Computed values

According to r²SCAN, one Ar atom captured by the N monovacancy in hafnium nitride (HfN) in Fm-3m (argon with 6 Hf and 12 N in its coordination shell) has a d$_{min}$(Ar-Hf) of 2.54 Å, a d$_{min}$(Ar-N) of 3.18 Å and an Ar offset from the closest perfect-lattice N position (a vacancy) of 0.00 Å.